Simulation summary

According to GGA-PBEsol, ordered MnP₀.₅As₀.₅ [No. 187] has a lattice constant a of 3.416 Å, a lattice constant c of 5.384 Å, a density of 6.584 g/cm³ and a mean distance to the nearest neighbour of 2.368 Å. According to HSE06@PBE, CdSnO₂ [No. 99] (external pressure of 3 GPa) has a computed smallest direct gap of 1.648 eV. According to CHGNet 0.3.0 (machine-learned potential), zinc-blende SnS has an energy relative to the Pnma structure of 106.6 meV/atom. According to GGA-PBE, ordered In₀.₄Al₀.₆As [No. 5] ((001) plane strained biaxially by -2%) has a mean electron effective mass of 0.07 m_e. At the PBE+U level, Ba2LaMnO5 [P21] shows a largest spin moment on one atom of 3.760 μB. At the PW91 level, Zr₃TaAl₂C₂ [No. 156] shows a computed band gap of 0.00 eV. At the GGA-PBEsol level, Ta₂WMoP₄ [No. 25] (+1% [100] uniaxial strain) shows a volume of 14.9 Å³/atom. At the PET-OMat-S (machine-learned potential) level, NiB [P63/mmc] (+3% biaxial strain in the (0001) plane, other dimensions held) shows a lowest optical phonon at the zone centre (negative if imaginary) of 173.1 cm⁻¹.